## Mg3Pd3Ga2 in Cmcm
r²SCAN results
wavelength (dip in reflectance): 440 nm
reflectance (dip in reflectance): 47 %

## Ca3TaO6 in R-3, #148
r²SCAN results
states at the Fermi level: 0.75 per eV per atom

## Ag6Au in R-3m, #166
r²SCAN results
states at the Fermi level: 0.26 per eV per atom

## SrCuInS3 in P21/m
r²SCAN results
mean Bader basin volume (Sr): 18.9 Å³
mean Bader basin volume (Cu): 12.3 Å³
mean Bader basin volume (In): 15.1 Å³
mean Bader basin volume (S): 28.0 Å³

## SrNi12Si6 in R-3m
r²SCAN results
field gradient Vzz (Sr): -2.51 ×10²¹ V/m²
field gradient's asymmetry (Sr): 0.00
quadrupole coupling size (Sr): 18.5 MHz
highest NQR line (Sr): 3.09 MHz
field gradient Vzz (Si): 2.43 ×10²¹ V/m²
field gradient's asymmetry (Si): 0.35

## TaCr2B6 in P6/mmm, #191
r²SCAN results
colour CIELAB (L*): 76
colour CIELAB (a*): 3
colour CIELAB (b*): 2
colour CIELAB (C*): 3

## CsRbCO3 in C2/c, #15
r²SCAN results
volume: 19.1 Å³ per atom

## Mn2(PO4)Cl in Pna21, #33
r²SCAN+U results
electron density of states mass: 0.46 m_e
effective density of conduction states at 300 K: 7.8e+18 per cm³
distance to the next conduction band of its spin: 0.63 eV
hole mass: 22 m_e
hole density of states mass: 14 m_e
effective density of valence states at 300 K: 1.3e+21 per cm³

## Ti8InBi2 in C2/m, #12
r²SCAN results
shear modulus: 47.3 GPa
Young's modulus: 122 GPa
Poisson ratio: 0.29
density: 7.26 g/cm³
hydrostatic bulk modulus: 98.1 GPa
universal anisotropy index: 1.6

## Fr2FeTe2 in Ibam, #72
r²SCAN+rVV10 results
mean spins with what they induce (Fe): 4 μB

## Na8P2S in C2/m, #12
r²SCAN results
hole mass (along b): 0.39 m_e
hole mass (along c): 3.8 m_e
hole mass (normal to the bc plane): 9.5 m_e

## NiGa3 in Cmcm, #63
r²SCAN results
wavelength (dip in reflectance): 400 nm
reflectance (dip in reflectance): 62 %

## NbFe2Ni9 in P4/mmm, #123
r²SCAN results
electrons per atom (filled shells, Nb 4d): 4.4
band centre from the Fermi level (filled shells, Nb 4d): -3.68 eV
electrons per atom (filled shells, Fe 3d): 6.5
band centre from the Fermi level (filled shells, Fe 3d): -3.91 eV
electrons per atom (filled shells, Ni 3d): 8.8
band centre from the Fermi level (filled shells, Ni 3d): -2.41 eV

## Y7MnBr12 in R-3, #148
r²SCAN+rVV10 results
calculated least direct gap: 0.40 eV

## C32H40N2O4 in P1, #1
r²SCAN with spin–orbit coupling results
valence spin splitting: 0.00 meV
conduction spin splitting: 0.00 meV

## cubic Laves phase NbCr2
r²SCAN results
mean Bader charge (Nb): 0.79 e
mean Bader charge (Cr): -0.40 e

## Rb2Sb4O11 in C2/m, #12
r²SCAN results
elastic constant (C46): 3.6 GPa

## Hg2Te2O7 in C2/c, #15
r²SCAN results
hole mass (at 2° from [101]): 5.5 m_e
hole mass (along [10−1]): 10 m_e
hole mass (along b): 10 m_e

## C30H28S2 in P-1, #2
r²SCAN+rVV10 results
field gradient Vzz (S): 17.3 ×10²¹ V/m²
field gradient's asymmetry (S): 0.68
quadrupole coupling size (S): 29.1 MHz
highest NQR line (S): 15.6 MHz

## Hf3Ir7Si4 in C2/m
r²SCAN results
volume: 15.2 Å³ per atom

## chromium(II) chloride in Pnnm, #58
HSE06 results
calculated least direct gap: 3.63 eV

## In5Te3 in Cmcm, #63
r²SCAN+rVV10 results
interband ε2 (0.5 eV): 37
interband ε2 (0.75 eV): 23
interband ε2 (1 eV): 21
interband ε2 (1.25 eV): 29
interband ε2 (1.5 eV): 34
interband ε2 (2 eV): 32

## SrAg2Au4 in I4/mmm, #139
r²SCAN results
absorption of a small sphere in water (400 to 700 nm): 30 μm²/μm³
absorption of a small sphere in water (700 to 1350 nm): 4.6 μm²/μm³

## Y2AlSi2 in Immm, #71
r²SCAN results
field gradient Vzz (Y): -1.76 ×10²¹ V/m²
field gradient's asymmetry (Y): 0.61
field gradient Vzz (Al): -1.76 ×10²¹ V/m²
field gradient's asymmetry (Al): 0.31
quadrupole coupling size (Al): 6.25 MHz
highest NQR line (Al): 1.84 MHz

## Na4Ga3Ge3O12(BH4) sodalite
r²SCAN results
shear modulus: 21.2 GPa
Young's modulus: 56.1 GPa
Poisson ratio: 0.32
density: 3.20 g/cm³
hydrostatic bulk modulus: 53.4 GPa
universal anisotropy index: 0.52

## PbMn2F8 in I-42m, #121
r²SCAN+U results
magnetisation: 0.63 T

## YCo3Ga2 in P6/mmm, #191
r²SCAN results
unscreened plasma energy of free electrons: 1.85 eV
least unscreened plasma energy over polarisations: 1.70 eV
lowest plasmon: 15.14 eV
plasmonic quality −ε1/ε2 at 633 nm: 0.01
sunlight absorbed by an opaque piece: 42 %
daylight through a 10 nm film: 24 %

## calcite-type indium borate
r²SCAN results
mean Bader basin volume (In): 11.3 Å³
mean Bader basin volume (B): 1.5 Å³
mean Bader basin volume (O): 13.2 Å³

## Sr3Pd8In in R3m
r²SCAN results
elastic constant (C11): 133 GPa
elastic constant (C12): 78.3 GPa
elastic constant (C13): 72.8 GPa
elastic constant (C33): 153 GPa
elastic constant (C44): 24.7 GPa
elastic constant (C14): -0.1 GPa

## BaAgAu4In2 in R-3m, #166
r²SCAN results
width of hyperbolic range: 0.34 eV
mean interband ε2 from 800 to 2500 nm: 28

## CrFe14Zn in Cmmm, #65
r²SCAN results
field gradient Vzz (Cr): 1.36 ×10²¹ V/m²
field gradient's asymmetry (Cr): 0.84
quadrupole coupling size (Cr): 4.93 MHz
highest NQR line (Cr): 2.74 MHz
field gradient Vzz (Zn): 2.39 ×10²¹ V/m²
field gradient's asymmetry (Zn): 0.20

## Pt5Zn4Al in P4/mmm, #123
r²SCAN results
elastic constant (C11): 339 GPa
elastic constant (C12): 104 GPa
elastic constant (C13): 161 GPa
elastic constant (C33): 249 GPa
elastic constant (C44): 80.5 GPa
elastic constant (C66): 62.8 GPa